rhombohedral Mo₃Ru₃Co in R3m, under biaxial strain of -1.5% in the (0001) plane | GGA-PBEsol | magnetic moment 0.09 μB/atom
Hf2TiVN4 in Cmmm | GGA-PBEsol | magnetic moment 0.11 μB/atom